Q: What does DFT-PBEsol give for Fe6Co4NiPd (C2/m) (remark: doubtful: the cell and its end members may not have kept one structure)?
A: The ΔE_mix vs. Cmmm Fe3Co2Ni and Cmmm Fe3Co2Pd is 9.602 meV/atom.